compound; symmetry; functional; electron effective mass [m_e]
Cs2Ge2Cl3Br3; P-4m2, #115; PBE; 0.17